c-In₂O₃, pair made of a Ti-on-In substitution and an O self-interstitial, charge +1, on the In site with 6 O at 2.13 to 2.23 Å by r2SCAN (remark: such values missed their lab check) => initial-state O 1s binding-energy shift from the perfect crystal (one atom 3.5 Å from the defect's centre) 0.42 eV, initial-state O 1s binding-energy shift from the perfect crystal (mean over 2 atoms 3.6 Å from the defect's centre) 0.29 eV, initial-state O 1s binding-energy shift from the perfect crystal (one atom 4.0 Å from the defect's centre) 0.56 eV
monoclinic HfO2 in P21/c, Ba on Hf's site next to S on O's site, charge -2, on the O site with 3 Hf at 2.04 to 2.14 Å by r2SCAN (remark: such values missed their lab check) => initial-state O 1s binding-energy shift from the perfect crystal (mean over 2 atoms 2.4 Å from the defect's centre, the lower in value of 2 sorts there) -0.85 eV, initial-state O 1s binding-energy shift from the perfect crystal (one atom 2.4 Å from the defect's centre, the higher in value of 2 sorts there) -0.78 eV, initial-state O 1s binding-energy shift from the perfect crystal (one atom 2.9 Å from the defect's centre, the lower in value of 2 sorts there) -1.03 eV, initial-state O 1s binding-energy shift from the perfect crystal (one atom 2.9 Å from the defect's centre, the higher in value of 2 sorts there) -0.48 eV, initial-state O 1s binding-energy shift from the perfect crystal (one atom 3.5 Å from the defect's centre, the lower in value of 2 sorts there) -0.57 eV, initial-state O 1s binding-energy shift from the perfect crystal (one atom 3.5 Å from the defect's centre, the higher in value of 2 sorts there) -0.50 eV
ordered Hf₀.₅Zr₀.₅O₂ in Pc, monoclinic, pair made of a F-on-O substitution and an Y-on-Hf substitution, polar orthorhombic phase, Hf and Zr in alternate (001) planes, charge 0, on the O site with 2 Hf at 2.04 to 2.13 Å and 1 Zr at 2.17 Å by r2SCAN (remark: such values missed their lab check) => initial-state O 1s binding-energy shift from the perfect crystal (one atom 2.3 Å from the defect's centre) -0.20 eV, initial-state O 1s binding-energy shift from the perfect crystal (one atom 2.4 Å from the defect's centre) -0.10 eV, initial-state O 1s binding-energy shift from the perfect crystal (one atom 2.5 Å from the defect's centre) -0.20 eV, initial-state O 1s binding-energy shift from the perfect crystal (one atom 2.8 Å from the defect's centre, the lower in value of 2 sorts there) -0.22 eV, initial-state O 1s binding-energy shift from the perfect crystal (one atom 2.8 Å from the defect's centre, the higher in value of 2 sorts there) 0.07 eV, initial-state O 1s binding-energy shift from the perfect crystal (one atom 3.0 Å from the defect's centre) -0.26 eV
monoclinic ZrO₂ in P2₁/c, monoclinic, pair made of a Si-on-Zr substitution and a Ta-on-Zr substitution, charge +1 by r2SCAN (remark: such values missed their lab check) => initial-state O 1s binding-energy shift from the perfect crystal (one atom 2.8 Å from the defect's centre) 0.23 eV, initial-state O 1s binding-energy shift from the perfect crystal (one atom 3.1 Å from the defect's centre) 0.32 eV, initial-state O 1s binding-energy shift from the perfect crystal (one atom 3.4 Å from the defect's centre) -0.28 eV, initial-state O 1s binding-energy shift from the perfect crystal (one atom 3.6 Å from the defect's centre) 0.62 eV, initial-state O 1s binding-energy shift from the perfect crystal (one atom 3.7 Å from the defect's centre) 0.09 eV, initial-state O 1s binding-energy shift from the perfect crystal (one atom 3.8 Å from the defect's centre) 0.37 eV
corundum (Al₂O₃), pair made of a C-on-Al substitution and a La-on-Al substitution, charge +1 by r2SCAN (remark: such values missed their lab check) => initial-state O 1s binding-energy shift from the perfect crystal (one atom 2.9 Å from the defect's centre) -0.23 eV, initial-state O 1s binding-energy shift from the perfect crystal (one atom 3.0 Å from the defect's centre) 0.09 eV, initial-state O 1s binding-energy shift from the perfect crystal (one atom 3.2 Å from the defect's centre, the lower in value of 2 sorts there) -1.10 eV, initial-state O 1s binding-energy shift from the perfect crystal (one atom 3.2 Å from the defect's centre, the higher in value of 2 sorts there) 0.46 eV, initial-state O 1s binding-energy shift from the perfect crystal (one atom 3.5 Å from the defect's centre) 0.14 eV, initial-state O 1s binding-energy shift from the perfect crystal (one atom 3.6 Å from the defect's centre) -0.22 eV